{"formula": "Si(001)-(2×1)-H surface, one C atom located just below the surface reaction site", "case": "reaction Si2H6(g) + H* → SiH3* + SiH4(g) (exchange with a surface group; the molecule's Si atom gives one of its own H atoms to the leaving group, and takes the surface's) at a surface Si atom, 2.36 nm² surface cell", "xc": "RPBE//r2SCAN+rVV10", "remark": "not checked against measurements", "adsorption energy before reaction (negative if bound) [eV]": 0.37, "reaction energy (from the separated reactants to the separated products) [eV]": 0.10, "reaction energy (from the separated reactants to the adsorbed products, before desorption) [eV]": 0.26, "desorption energy of the gaseous product [eV]": -0.16}
{"formula": "CH3CH2CH2C adsorbed on the Co/Si termination of CoSi(100)", "xc": "rev-vdW-DF2", "net Bader charge on the adsorbate [e]": -1.50, "work function change on adsorption (one adsorbate per 1.17 nm²) [eV]": -0.50, "highest harmonic wavenumber of the adsorbate [cm-1]": 3020}
{"formula": "ScAl7N8", "sg": "Cm", "case": "Fe on Al's site, an ordered alloy, on the 2a site with 4 N neighbours at a mean 1.91 Å", "xc": "DD-RSH-CAM", "remark": "this method missed its lab check on levels", "emission width at 300 K (hole capture at charge -1) [eV]": 0.63}
{"formula": "CH3CH2OH* → CH2CH2OH* + H* on Rh(111) already carrying 6.0 × 10¹⁴ Cl adatoms/cm²", "case": "surface cell area 1.01 nm²", "xc": "rev-vdW-DF2", "remark": "this method missed its lab check on clean surfaces' barriers; any barrier to entering the layer is left out", "energy of the transition state relative to the gas-phase reactant [eV]": 0.00}
{"formula": "amorphous In-Ga-Zn oxide (In:Ga:Zn = 3:2:1)", "case": "O atom (bonded to 3 In and 1 Ga; 2.55 Å from the defect) at an O vacancy holding two H (charge +2; as one H on metal and a hydroxyl; the missing O was bonded to 2 In, 1 Ga and 1 Zn; nearest metals Ga at 1.9 Å, Zn at 2.4 Å, In at 2.7 Å, In at 3.0 Å and In at 3.7 Å)", "xc": "r2SCAN", "remark": "such values missed their lab check; a learned potential made the glass", "quadrupole coupling C_Q of ¹⁷O [MHz]": 2.29, "field-gradient asymmetry η": 0.66}
{"formula": "titanium nitride", "sg": "Fm-3m", "case": "open step edge running parallel to [11-2] on N-terminated (111) terraces, unreconstructed, one layer high, from the vicinal (375) surface with terraces 7.4 Å wide, second lowest-energy edge termination in PBEsol at midway chemical potentials, whose least coordinated atom is N with 2 neighbours, stoichiometric, for the Ti atom with 5 neighbours within 2.53 Å", "xc": "PBEsol", "outward displacement from the bulk site (normal to the vicinal surface) [Å]": 0.12, "mean change in its bond lengths from the bulk [%]": -1.9, "centre of its occupied d states (relative to the Fermi level) [eV]": -3.20}
{"formula": "pristine monoclinic HfO2(-111)", "case": "F atom (bonded to Hf of the surface) of reacted hexafluorobutadiene (split into C4F5 (on Hf and O) and F (on Hf)), coverage = 0.76/nm2", "xc": "HSE06 ΔSCF on r2SCAN+rVV10 geometries", "remark": "not checked against measurements; other products may be lower", "core-level F 1s binding-energy shift (relative to F bonded to C in gaseous C4F6, 1.35 Å from its heavy neighbour) [eV]": -5.11}
{"formula": "free-standing monolayer 2H-MoS2 with V replacing Mo beside a missing S atom", "xc": "rev-vdW-DF2", "most stable charge with Fermi level in mid gap [e]": -1}
{"formula": "sinoite (disilicon dinitride oxide)", "case": "H_{i}-V_{N} associate, charge -1, spin 1/2, about C1 symmetry, nucleus: Si with 1 H at 1.54 Å, 1 O at 1.66 Å and 2 N at 1.78 to 1.81 Å, with the most spin", "xc": "r2SCAN on HSE06 geometries", "remark": "this charge is never the stable one; the isotropic part lacks core polarization", "isotropic ²⁹Si hyperfine coupling a [MHz]": -351, "axial ²⁹Si hyperfine coupling b (A∥ = a + 2b) [MHz]": -24.9}
{"formula": "InGaZnO4 in a low-density amorphous state at 5.24 g/cm³", "case": "Ga atom (neighbours O at 1.89, 1.89, 1.97 and 2.01 Å; H at 1.62 Å; nearest metal Zn at 2.93 Å; 1.62 Å from the defect) at interstitial H (charge -1; as H on metal; nearest metals Ga at 1.6 Å, Zn at 2.4 Å, Zn at 2.4 Å, Zn at 2.8 Å and In at 3.0 Å)", "xc": "LAK on r2SCAN geometries", "remark": "such values missed their lab check; a learned potential made the glass; usually not the lowest form at this charge", "quadrupole coupling C_Q of ⁷¹Ga [MHz]": -22.5, "field-gradient asymmetry η": 0.60}
{"formula": "decomposition of chemisorbed or physisorbed Al(CH3)ClF to surface-bound Al(CH3)Cl and F on Al/Ir-terminated IrAl(110)", "xc": "harmonic transition-state theory on r2SCAN+rVV10//rev-vdW-DF2", "remark": "the same calculation in rev-vdW-DF2 missed its lab check on barriers", "log10 of the forward rate constant in s⁻¹ (200 °C)": 2.7, "log10 of the forward rate constant in s⁻¹ (300 °C)": 4.7, "log10 of the forward rate constant in s⁻¹ (400 °C)": 6.1, "log10 of the backward rate constant in s⁻¹ (300 °C, per site at unit coverages)": 12.3, "log10 of the reaction probability per collision from the gas (300 °C)": 0.0}
{"formula": "reaction HCl* + O* → OH* + Cl* on Mo/N-terminated β-Mo2N(001)", "xc": "optB88-vdW//rev-vdW-DF2", "remark": "not checked against measurements", "reaction energy (each species adsorbed separately) [eV]": -1.63}
{"formula": "SiO2 on the polar planes of SiC (4H polytype)", "case": "C atom (bonded to 1 N at 1.54 Å and 3 Si at 1.90 to 1.94 Å; bonded to the added N; 3.7 Å into the 4H-SiC from the interface at the Si face (0001) of 4H-SiC) at a C vacancy with 3 N in place of 3 Si beside it (charge -3; 3.8 Å into the 4H-SiC from the interface at the Si face (0001) of 4H-SiC) in a stack", "xc": "HSE06 ΔSCF", "remark": "atoms' shifts narrowly missed their lab check; one small model of the interface; includes a wider rearrangement of the stack; atoms move off their sites", "core-level C 1s binding-energy shift (relative to the same atom without the defect) [eV]": 0.37}
{"formula": "amorphous In-Zn-O with In:Zn = 1:3", "case": "In atom (bonded to 5 O and 1 H; to 5 O without the defect; 2.10 Å from the defect) at interstitial H (charge -1; as H on metal; nearest metals Zn at 1.8 Å, Zn at 1.9 Å, In at 2.1 Å, Zn at 2.9 Å and Zn at 3.0 Å)", "xc": "LAK on r2SCAN geometries", "remark": "such values missed their lab check, which had only other elements; a learned potential made the glass; usually not the lowest form at this charge", "quadrupole coupling C_Q of ¹¹⁵In [MHz]": 193}
{"formula": "gaseous MnO3", "case": "name: manganese trioxide", "xc": "ωB97M-V//ωB97X-D3(BJ)", "Mn 3d share of the orbital emptied by vertical ionization [%]": 59, "O 2p share of the orbital emptied by vertical ionization [%]": 29, "Mn 4s share of the orbital emptied by vertical ionization [%]": 10, "root-mean-square radius of the orbital emptied by vertical ionization [Å]": 1.2}
{"formula": "C2H2(a) → 2 CH(a) over the Al/Co-terminated CoAl(110) facet", "xc": "rev-vdW-DF2", "C-C distance in the transition state (breaking bond) [Å]": 2.11, "magnitude of the transition state's imaginary frequency (rigid slab) [cm-1]": 331, "net Bader charge on the adsorbate in the transition state [e]": -1.96, "zero-point correction to the forward barrier [eV]": -0.07}
{"formula": "amorphous HfSiO4", "case": "one Ar atom, at one cell's bottleneck, in a ring of 3 Hf, 4 Si and 7 O atoms, centred 1.53 Å from the nearest atom of the undisturbed glass, closest contact Ar to O 2.58 Å", "xc": "r2SCAN on r2SCAN+rVV10 geometries", "remark": "not checked against measurements; a learned potential made the glass", "barrier to permeation (highest point of the easiest path through the glass, relative to the free gas) [eV]": 2.45, "barrier to diffusion (highest point of the easiest path through the glass, relative to the lowest site) [eV]": 2.44}
{"formula": "NH2- and NH-covered beta-phase Si3N4(0001) (6.0 and 6.0 per nm², respectively)", "case": "N atom (in C6H18N3Ti; bonded to 2 C and Ti; one of 3 alike) of the adsorbed product of the step N-H* + Ti(NMe2)4 → N-Ti(NMe2)3* + HNMe2, coverage = 0.67/nm2", "xc": "PBEsol ΔSCF on r2SCAN+rVV10 geometries", "remark": "not checked against measurements; the product may have lower forms", "core-level N 1s binding-energy shift (relative to N bonded to 2 C and Ti in gaseous Ti(NMe2)4) [eV]": -0.79}
{"formula": "substitutional point defect H_N in an unsupported h-BN monolayer", "xc": "rev-vdW-DF2", "remark": "the conduction band edge is a weakly bound state; such values missed their lab check", "transition level below conduction band (+2/+1) [eV]": 5.52, "transition level below conduction band (+1/0) [eV]": 4.84, "transition level below conduction band (0/-1) [eV]": -0.16}
{"formula": "amorphous In-Ga-Zn oxide (In:Ga:Zn = 2:1:1)", "case": "O atom (bonded to 1 In, 1 Ga and 1 Zn; to 1 In, 1 Ga and 2 Zn without the defect; 2.57 Å from the defect) at an O vacancy holding one H (charge -1; as H on metal; the missing O was bonded to 2 In and 2 Zn; nearest metals Zn at 1.5 Å, In at 2.1 Å, In at 2.2 Å, Zn at 2.4 Å and In at 3.4 Å)", "xc": "r2SCAN", "remark": "not checked against measurements; a learned potential made the glass; it may ionize in a larger cell; metals trap two of the electrons, and in HSE06 such forms are almost never as stable as charge +1; without the cell's charged background, about 0.2 eV higher per unit of positive charge; with the core hole its sign may differ", "initial-state O 1s binding-energy shift (relative to its element's mean in the defect-free film) [eV]": -0.10, "initial-state O 1s binding-energy shift (relative to the same atom without the defect) [eV]": -0.52}
{"formula": "(111)-oriented CdF2 surface", "case": "reaction Cd(CH3)* + F* + CH4(g) → Cd(CH3)2* + HF(g) at a top Cd atom (originally bonded to 7 F), 1.50 nm² surface cell", "xc": "ωB97M-V//r2SCAN+rVV10", "remark": "not checked against measurements; a state may be metastable", "reaction energy of the ligand's uptake [eV]": 2.97}
{"formula": "CaHgPb", "sg": "P63/mmc", "case": "at the r2SCAN equilibrium geometry", "xc": "HSE06 + Boltzmann transport with a constant relaxation time", "remark": "the same calculation in r2SCAN missed its lab check on Hall coefficients for a constant mean free path", "ordinary weak-field Hall coefficient at 295 K (negative if electron-like) (field along a) [×10⁻¹⁰ m³/C]": -4.62, "ordinary weak-field Hall coefficient at 295 K (negative if electron-like) (field along c) [×10⁻¹⁰ m³/C]": -6.50, "ordinary weak-field Hall coefficient at 295 K (negative if electron-like) (averaged over directions) [×10⁻¹⁰ m³/C]": -5.25}
{"formula": "first transition state in the aqueous cleavage of the Si-O bond of Si(NH2)(OH)2-OSiH3 (a cluster model of silicon oxynitride) by acid hydrolysis with H3O⁺", "case": "3 further explicit waters, etchant at 1 mol/L, associative path; at this point: Si-O forms", "xc": "ωB97M-V/SMD//B3LYP-D4", "Si-O Wiberg bond order (bond to the leaving group)": 0.73, "intrinsic atomic orbital charge on the central Si [e]": 1.89, "intrinsic atomic orbital charge on the leaving O [e]": -1.02, "Si-O Wiberg bond order (forming bond)": 0.20}
{"formula": "atomic Ar (one atom) on free-standing graphene with a single-ring hexavacancy lined by 6 N atoms in place of its rim carbons", "xc": "HSE06-D3(BJ) on r2SCAN+rVV10 geometries", "remark": "r2SCAN+rVV10 missed its lab check on the few such cases measured; partly strain, at r2SCAN+rVV10's lattice constant", "energy relative to the free gas (at the transition state for passing through) [eV]": 0.67, "barrier to pass through the sheet from its physisorption well [eV]": 0.81}